Calculated properties

Within DFT-PBEsol, the neutral N vacancy (next to 4 Al) in ordered Ga₀.₅Al₀.₅N (P3m1) (+1.6% biaxial strain in the (0001) plane, 32-atom supercell) (remark: doubtful) is found to have a total spin moment per cell of 0.235 Bohr magnetons and a highest spin moment of any atom of 0.014 Bohr magnetons.

Within DFT-PBEsol, substitutional Si on the Al site (site 1 of 3) in ordered Sc₀.₂₅Al₀.₇₅N (P3m1) (1 in every 12 substituted) (remark: doubtful) is found to have a total spin moment per cell of 0.124 Bohr magnetons and a highest spin moment of any atom of 0.011 Bohr magnetons.

Substitutional In on the Si site in ordered Sn₀.₅Si₀.₅O₂ (Cmmm) (1 in every 4 substituted) was studied in mBJ, where its total spin moment per cell equals 1 Bohr magnetons and its highest spin moment of any atom equals 0.165 Bohr magnetons.

Substitutional P on the Se site in manganese selenide (MnSe) (R-3m) (1 in every 14 substituted) was studied in rSCAN (remark: doubtful), where its total spin moment per cell equals 0.001 Bohr magnetons and its highest spin moment of any atom equals 4.249 Bohr magnetons.

Within r2SCAN+rVV10, the neutral Te vacancy (site 3 of 3) in ordered W₀.₅Mo₀.₅S₀.₅Te₁.₅ (P3m1) (24-atom host supercell) (remark: doubtful) is found to have a total spin moment per cell of 0.125 Bohr magnetons and a highest spin moment of any atom of 0.032 Bohr magnetons.

Within vdW-DF2, N substituting for O in Ba2ZrTiO6 (Fm-3m) (1 in 24) is found to have a total spin moment per cell of 1 Bohr magnetons and a highest spin moment of any atom of 0.731 Bohr magnetons.

Substitutional Ga on the Co site in cobalt blue (CoAl₂O₄) (1 in every 8 substituted) was studied in r2SCAN+rVV10 (remark: doubtful: the moment doesn't fit the electron count, so bands are partly filled on this k-mesh), where its total spin moment per cell equals 2.593 Bohr magnetons and its highest spin moment of any atom equals 2.381 Bohr magnetons.

Substitutional N on the O site (next to 2 Cr and 2 Mn) in manganese chromium oxide (Mn₂CrO₄) (C2/c) (1 in every 16 substituted) was studied in DFT (LDA), where its total spin moment per cell equals 7 Bohr magnetons and its highest spin moment of any atom equals 4.546 Bohr magnetons.

The neutral Ge vacancy (site 2 of 2) in ordered Ge₀.₇₅Si₀.₂₅O₂ (C2) (24-atom host supercell) was studied in PBE+D3, where its total spin moment per cell equals 3.999 Bohr magnetons and its highest spin moment of any atom equals 0.798 Bohr magnetons.

Within DFT-PBE, Pb substituting for In in InAlAsSb (P3m1) (1 in 9) (remark: doubtful) is found to have a total spin moment per cell of 0.004 Bohr magnetons and a highest spin moment of any atom of 0.000 Bohr magnetons.

Within DFT-PBEsol, the neutral Hf vacancy in hafnium tin sulfide (HfSnS₄) (P-3m1) (24-atom host supercell) (remark: doubtful: the moment doesn't fit the electron count, so bands are partly filled on this k-mesh) is found to have a total spin moment per cell of 1.441 Bohr magnetons and a highest spin moment of any atom of 0.263 Bohr magnetons.

Within DFT-PBE, a neutral Zn vacancy (site 5 of 6) in Zn6S5Se (P3m1) (36-atom cell) (remark: doubtful: the moment doesn't fit the electron count, so bands are partly filled on this k-mesh) is found to have a total spin moment per cell of 0.538 Bohr magnetons and a highest spin moment of any atom of 0.072 Bohr magnetons.